Compound; Space group; System; Functional; Remark; Result
PdHg2Al; Pm; -; PBEsol; -; "calculated density 11.77 g/cc; average distance from each atom to its closest neighbor 2.644 Å; lattice parameter along the a axis 6.550 Å; unit-cell edge length b 3.423 Å; length of lattice vector c 6.748 Å; conventional unit cell angle β 94.25 deg"
Ga; #64; -; PBE; -; "density of states N(E) averaged over approximately EF ± 0.2 eV 0.217 states/eV per atom; mean magnitude of the group velocity on the Fermi surface 7.881 10⁵ m/s"
HfSiC2; #160; -; PBE; without LO-TO splitting; highest optical phonon frequency at Γ 766 cm-1
AuCuSb2; #164; (10-10) face, 7.4 Å thin film; PBEsol; -; "average distance from each atom to its closest neighbor 2.620 Å; distance between the top and bottom atomic planes of the slab 5.869 Å; minimum atomic pair distance r_min 2.578 Å"
Cd4Se3S; #215; -; PET-OMAD-S+D3(BJ) (machine-learned potential); -; B0 58 GPa
WMoSe4; #187; neutral Se interstitial (Se_i), simulation box of 24 atoms; vdW-DF2; -; calculated E_gap (HOMO-LUMO) 0.000 eV
tetragonal Mn2As; #129; (001) face, 6.3 Å thin film; r²SCAN; -; magnetization M 2.22 μB/atom
SnPbSi3Ge5; P1; -; r²SCAN+rVV10; doubtful: it includes the strain energy of another functional's geometry; E_form 0.10 eV atom⁻¹
orthorhombic Co2P; -; (001) face, 6.5 Å thin film; PBEsol; -; work function Φ 4.96 eV
wolframite-type ScTaO4; -; (001) face, 7.6 Å thin film; HSE03; -; CBM depth below vacuum 3.11 eV
CaCdF4; #123; -; HSE06@PBE; -; calculated Eg 6.10 eV
RbYCdAs2; #36; (010) face, 15.0 Å thin film; PBE; doubtful: it includes the strain energy of another functional's geometry; E_surf 0.87 J/m²
RuNi; #123; -; SevenNet-0 (machine-learned potential); -; E_form 0.14 eV atom⁻¹
BaLiAgGeSe4; #82; neutral vacant Li site (Va_Li), simulation box of 32 atoms; LDA; -; "calculated max. energy gap near EF 0.726 eV; calculated E_gap (HOMO-LUMO) 0.000 eV"
β-LiPb; #221; (110) face, 12.6 Å thin film; PBE+SOC; doubtful; density of states N(E) averaged over approximately EF ± 0.2 eV 0.346 states/eV per atom
In4GaAlN6; #156; -; HSE06@PBE; -; "calculated max. energy gap near EF 1.262 eV; calculated E_gap (HOMO-LUMO) 1.262 eV"
MgIn2S4; #227; -; r²SCAN; -; E_form -1.07 eV atom⁻¹
Al2GaB3N3P3; #157; -; MACE-MPA-0 (machine-learned potential); -; E_form -0.57 eV atom⁻¹
Nb3W3C5; #8; -; PET-OMAD-S (machine-learned potential); -; B0 301 GPa
NiCu3; Pmmm; -; LDA; doubtful; density of states N(E) averaged over approximately EF ± 0.2 eV 0.500 states/eV per atom
SnGe2SeTe2; #156; -; PET-OMAD-S (machine-learned potential); -; E_form -0.19 eV atom⁻¹
Bi2Sb2S3Te3; -; Mg substitutional on Bi (Mg_Bi) in a sheet, 1-in-4 replacement; LDA; doubtful; work function Φ 5.52 eV
Y3Ga2InN6; Cm; -; PBEsol; -; harmonic average of the effective mass of holes over crystal directions 0.572 m_e
rock-salt LaSb; #225; (001) face, 13.1 Å thin film; r²SCAN+D4; -; work function Φ 3.87 eV
GaBSb2; #156; (11-20) face, 4.0 Å thin film; PBEsol; -; VBM depth below vacuum 5.06 eV
2H-MoS2; P63/mmc; Bi substituting for Mo, 1 in 8; PBE+D3(BJ); doubtful; "total spin magnetic moment of the cell 0.059 μ_B; largest local magnetic moment (spin contribution) 0.013 μ_B"
Al4AsP3; #221; -; GFN1-xTB (tight binding); -; "Voigt–Reuss–Hill shear modulus 41.46 GPa; Hill Young's modulus EH 107.8 GPa; highest phonon frequency at q = 0 for the cell used in the calculation 293.6 cm-1; energy of mixing ΔE_mix (reference states: AlAs and AlP, both in space group Fm-3m) -31.75 meV per atom; Poisson's ratio from the Hill-averaged bulk and shear moduli 0.300; polycrystalline longitudinal sound velocity 6.551 km s⁻¹"
BAs; I-4m2; neutral O interstitial, under -0.8% of biaxial strain in the (001) plane, 32-atom cell, B-rich; PW91; doubtful: it includes the strain energy of another functional's geometry; ΔEf 0.14 eV
ZrPtGe; F-43m; Ag substituting for Pt, 1 in 8; PBEsol; doubtful; "total spin magnetic moment of the cell 0.265 μ_B; largest local magnetic moment (spin contribution) 0.013 μ_B"
NaGeI3; P21/m; sheet, 2 layers; PBE+D3(BJ); -; "average distance from each atom to its closest neighbor 2.825 Å; distance between the outermost atomic planes 11.68 Å; average layer-to-layer distance 7.066 Å"
CdSe; #225; (001) face, 11.3 Å thin film; PBEsol; -; "average distance from each atom to its closest neighbor 2.741 Å; distance between the top and bottom atomic planes of the slab 8.650 Å; minimum atomic pair distance r_min 2.714 Å"
InGaAlP3; #156; (11-20) face, 7.9 Å thin film; PBE; -; VBM depth below vacuum 5.38 eV